Calculated properties

Compound, Space group, Theory, Remark, E_form [eV atom⁻¹]
Cs₂BaCd₂Te₄, "C2/m, monoclinic", PBEsol+D3(BJ), doubtful: it includes the strain energy of another functional's geometry, -0.98
CoAsP, P21/c, TPSS, doubtful: it includes the strain energy of another functional's geometry, -0.42
SnGe₃Pb₅C, "R3m, rhombohedral", r2SCAN+rVV10, -, 0.50
YPdAu₄, "R3m, rhombohedral", GGA-PBEsol, -, -0.54
KLi₂AgI₄, "Aem2, orthorhombic", GGA-PBEsol, -, -1.13
ScCoP, "Pnma, orthorhombic", MACE-MPA-0 (machine-learned potential), -, -1.18
Ca2RuZn6, P-3m1, r2SCAN+SOC, -, -0.22
Cd₃HgZnS₅, "R3m, rhombohedral", SOGGA, doubtful: it includes the strain energy of another functional's geometry, -0.51